Calculated properties

| formula | symmetry | theory | total magnetic moment per atom [μ_B/atom] |
|---|---|---|---|
| BaCuSb | #194 | DFT-r2SCAN | 0.00 |